First-principles data

Crystal	System	Functional	Remark	NQCC C_Q for ¹⁷O [MHz]
InGaZnO$_{4}$ (amorphous, quench rate = 3 K/ps)	O atom (bonded to 1 In, 1 Ga and 1 Zn; 2.85 Å from the defect) at an O vacancy (charge +2; the missing O was bonded to 1 In, 1 Ga and 2 Zn; nearest metals Ga at 1.9 Å, In at 2.1 Å, Zn at 2.5 Å, Zn at 2.5 Å and In at 3.7 Å)	HSE06 on r2SCAN geometries	such values missed their lab check; a learned potential made the glass	5.18